DFT results

| Crystal | Space group | System | Theory | Remark | Result |
|---|---|---|---|---|---|
| V4Fe4Ir5 | I4/m | (100) surface, 4.7 Å film | PBEsol+DMFT | - | highest long-lived on-site d-electron moment in the paramagnetic (PM) phase 2.401 Bohr magnetons; maximum short-time (τ = 0) d-shell moment 2.685 Bohr magnetons |
| indium(III) phosphide | - | film with its surfaces parallel to the (100) planes, ~14 Å thick | hybrid DFT (HSE06) | - | CBM depth below vacuum 3.9 eV |
| ScNbCo2 | P4/mmm | (110) surface, 8.6 Å film | PET-OMat-S (machine-learned potential) | - | surface energy γ 1.5 J m-2 |
| CdAlAsSe(112̄0) slab | R3m | 4.1 Å slab | LAK | - | CBM depth below vacuum 3.3 eV |
| TiCo₈ | I4/mmm | neutral Co-site vacancy (next to 11 Co and 1 Ti), supercell size: 27 atoms | DFT (PBEsol) | doubtful | N(E) within ~0.4 eV of E_F 1.166 states/eV per atom; degree of spin polarisation around E_F -55.50 %; total magnetization of the cell 30.72 Bohr magnetons; highest spin magnetic moment among all atomic sites 1.553 Bohr magnetons |
| Sr₂Zn₇Al | P4̄m2 | neutral Al self-interstitial, 30-atom simulation cell, with respect to the elemental phases | r²SCAN+rVV10 | - | defect formation energy 1.1 eV |
| ordered Ge₀.₉Si₀.₁ | I4̄ | neutral interstitial H, Si-rich environment, 40 atoms per supercell | WC | doubtful: it includes the strain energy of another functional's geometry | defect formation energy 1.3 eV |
| cadmium carbodiimide(110) slab | I4̄2d | 13.8 Å slab | WC | - | surface energy γ 0.3 J m-2 |
| Fe4Ir | I4/m | (110) surface, 9.1 Å film | DFT (PBEsol) | - | net magnetic moment μ 2.2 Bohr magnetons per atom |
| La₈AgGa₂ | P1̄ | - | DFT (PBEsol) | - | N(E) within ~0.4 eV of E_F 1.146 states/eV per atom |
| ordered Mg₀.₂Zn₀.₈Se | I4̄ | neutral Se-site vacancy (next to 1 Mg and 3 Zn), supercell size: 30 atoms | DFT (PBEsol) | - | calculated largest eigenvalue gap in the neighborhood of the Fermi level 1.859 eV; calculated E_gap (HOMO-LUMO) 1.859 eV |
| MnCu₃Al₄(110) slab | P4/mmm | 8.2 Å slab | DFT (PBEsol) | - | surface energy γ 1.3 J m-2 |